Computed values

## MgRuGa (Pmmm)
DFT-r2SCAN results
density of states within about 0.2 eV of the Fermi level: 0.560 states/eV per atom
mean Fermi velocity: 4.782 10⁵ m/s

## Hf3BN2 (Immm), -0.75% (001) biaxial strain
DFT (LDA) results
density of states within about 0.2 eV of the Fermi level: 0.241 states/eV per atom

## CoTeI (Pmmn)
DFT (LDA) results
density of states within about 0.2 eV of the Fermi level: 0.509 states/eV per atom
shear modulus (Hill average): 24.51 GPa
Young's modulus (Hill average): 59.87 GPa
Poisson's ratio (Hill average): 0.221

## HfZr2TiN4 (Cmmm)
DFT-r2SCAN results
density of states within about 0.2 eV of the Fermi level: 0.386 states/eV per atom

## Mn2FeAl (P4/mmm)
WC results
density of states within about 0.2 eV of the Fermi level: 0.768 states/eV per atom
mean Fermi velocity: 2.555 10⁵ m/s
spin polarisation near the Fermi level: 3.76 %
largest spin moment on one atom: 1.828 μB

## SmOsGe3 (I4mm), on the lattice of LaOsGe3
DFT-PBEsol results
density of states within about 0.2 eV of the Fermi level: 2.284 states/eV per atom
spin polarisation near the Fermi level: 82.15 %
largest spin moment on one atom: 5.543 μB

## TaNbWMo (I4/mmm), -0.5% biaxial strain in the (001) plane
DFT-r2SCAN results
density of states within about 0.2 eV of the Fermi level: 0.627 states/eV per atom
energy relative to the unstrained cell: 1.089 meV/atom
mean in-plane stress, positive in tension: -2.067 GPa

## W3Ag (Pm-3m)
DFT-r2SCAN results
density of states within about 0.2 eV of the Fermi level: 0.505 states/eV per atom
mean Fermi velocity: 6.771 10⁵ m/s
Drude plasma energy (mean over directions): 6.408 eV
resistivity times mean free path, ρλ (mean over directions): 8.714 10⁻¹⁶ Ω m²

## CV2 (P-3m1), +3% uniaxial strain parallel to [0001]
SCAN results
density of states within about 0.2 eV of the Fermi level: 0.396 states/eV per atom
energy relative to the unstrained cell: 11.14 meV/atom
uniaxial stress, positive in tension: 11.89 GPa

## NbIrAl2 (P4/mmm)
DFT-PBEsol results
density of states within about 0.2 eV of the Fermi level: 0.283 states/eV per atom
mean Fermi velocity: 6.239 10⁵ m/s
shear modulus (Hill average): 97.39 GPa
Young's modulus (Hill average): 249.2 GPa
elastic constant C11: 350.3 GPa
elastic constant C12: 100.0 GPa

## NbAu3 (P4/nmm), constrained to the VAu3 lattice
DFT-PBEsol results
density of states within about 0.2 eV of the Fermi level: 0.794 states/eV per atom

## ErFe2Si2 (I4/mmm)
DFT-HSE06 results
remark: doubtful
density of states within about 0.2 eV of the Fermi level: 0.218 states/eV per atom

## TaPdTe3S (Cm), constrained to the PtPdTe3S lattice
rev-vdW-DF2 results
density of states within about 0.2 eV of the Fermi level: 0.648 states/eV per atom

## LaYCuZn (F-43m)
PBEsol+SOC results
density of states within about 0.2 eV of the Fermi level: 0.988 states/eV per atom
mean Fermi velocity: 3.139 10⁵ m/s
shear modulus (Hill average): 27.06 GPa
Young's modulus (Hill average): 71.00 GPa
elastic constant C11: 90.25 GPa
elastic constant C12: 49.33 GPa

## indium (Cmcm)
sX-LDA results
remark: doubtful: the k-mesh, or the interpolation on it, may be too coarse
density of states within about 0.2 eV of the Fermi level: 0.439 states/eV per atom

## CaAuSi2 (P63/mmc)
SOGGA results
density of states within about 0.2 eV of the Fermi level: 0.332 states/eV per atom